Within vdW-DF2, Ba2PdSn3 in Fmmm is found to have an average DOS within approximately ±0.4 eV of the Fermi level of 0.552 states/eV per atom.
Within PBEsol, Ca2HfPt4Ga3 in P-4m2, #115 is found to have an average DOS within approximately ±0.4 eV of the Fermi level of 0.498 states/eV per atom.
AuAg3In2 in P3m1, #156 was studied in LDA, where its average DOS within approximately ±0.4 eV of the Fermi level equals 0.315 states/eV per atom.
V2MoRu in P4/mmm, #123 was studied in r2SCAN, where its average DOS within approximately ±0.4 eV of the Fermi level equals 0.612 states/eV per atom.
A neutral vacant Co site (VCo) (next to 8 Co, 1 Nb, 1 Ta and 2 Ti) in TiTaNbCo9 in Amm2, #38 (supercell of 24 atoms) was studied in rMS-RPBEl, where its average DOS within approximately ±0.4 eV of the Fermi level equals 0.954 states/eV per atom.
Within PBEsol+SOC, Fe3CoNi12 in P4/mmm, #123 is found to have an average DOS within approximately ±0.4 eV of the Fermi level of 1.053 states/eV per atom, a highest spin magnetic moment among all atomic sites of 2.849 Bohr magnetons and a maximum absolute site-resolved orbital moment m_orb of 0.110 Bohr magnetons.
Au4GeSb3 in Pm-3m was studied in LDA (VWN), where its average DOS within approximately ±0.4 eV of the Fermi level equals 0.449 states/eV per atom.
Pt3Cu4Pb in P-1, #2 was studied in vdW-DF-cx, where its average DOS within approximately ±0.4 eV of the Fermi level equals 0.348 states/eV per atom.
As incorporated on the S sublattice (AsS) (next to 1 Mo and 2 Nb) in a sheet of NbMoS2Se2 (1 of 12 replaced) was studied in PBEsol, where its average DOS within approximately ±0.4 eV of the Fermi level equals 0.559 states/eV per atom.
Within r²SCAN+SOC, Sc incorporated on the Ti sublattice (ScTi) in Ti2Nb3Ge3 in P6_3/mcm, #193 (1 of 8 replaced) (remark: doubtful: the cells may differ in a second way, such as a distortion that only some of them made, so their differences needn't come from the stated change) is found to have an average DOS within approximately ±0.4 eV of the Fermi level of 0.745 states/eV per atom.
Within r²SCAN+rVV10, Pb incorporated on the Mo sublattice (PbMo) (next to 9 Mo, 2 Ta and 3 Ti) in Ti3TaMo8 in Immm, #71 (1 of 24 replaced) is found to have an average DOS within approximately ±0.4 eV of the Fermi level of 0.711 states/eV per atom.
MgLa2MoO6 in R-3, #148 was studied in vdW-DF2, where its average DOS within approximately ±0.4 eV of the Fermi level equals 0.330 states/eV per atom, its DOS spin polarization near EF equals 97.55 % and its highest spin magnetic moment among all atomic sites equals 1.502 Bohr magnetons.